Formula	System	Theory	Remark	Average interatomic distance in the bonds that stretch [angstrom]
bare Si(100), with buckled dimers (p(2×2))	band of the antisymmetric C-H stretch of CH3 bonded to N (the lower in wavenumber of 2 such; 2 modes per cell) at the reacting site after the step SiMe3(NMe2) → SiMe3* + NMe2*, 1.2 nm² cell	PBEsol	the product may have lower forms	1.111
SiO<sub>2</sub>(101) (α-cristobalite, 4.9 single silanols/nm²)	band of the Ru-C stretch of CH bonded to two C and Ru (mixed with the skeletal bend at Ru bonded to five C and two O; skeletal bend at CH bonded to two C and Ru; one mode per cell) at the reacting site after the step O-H* + Ru(EtCp)(dmpd) → O-Ru(EtCp)* + Hdmpd (dmpd = 2,4-dimethylpentadienyl), cell covering 1.6 square nanometres	rev-vdW-DF2	the product may have lower forms	2.126